Computed values

* Ru$_{3}$PtPdNi (space group Pmm2, no. 25), +1% biaxial strain in the (001) plane: GGA-PBE calculated band gap 0.0 eV